LDA run on indium(I) sulfide in #166, neutral sulfur vacancy, 24-atom simulation cell finished: density of electronic states g(E) within roughly 0.4 eV on either side of the Fermi level = 0.367 states/eV per atom
r2SCAN run on (110) La5CS4 surface in #87, t_film = 6.4 Å finished: average nearest-neighbor distance ⟨dNN⟩ = 2.763 angstrom, extent of the slab's atomic coordinates along the surface normal = 5.188 angstrom, smallest interatomic separation = 2.536 angstrom
MACE-MPA-0 (machine-learned potential) run on Ta-Zn compound TaZn7 in #225, zinc-site aluminum (next to 12 Zn), sublattice concentration 1/28 finished: substitutional energy = 0.2 eV
r2SCAN run on sodium molybdenum thallium fluoride (NaMoTl2F6) in #225 finished: largest local magnetic moment (spin contribution) = 2.555 μB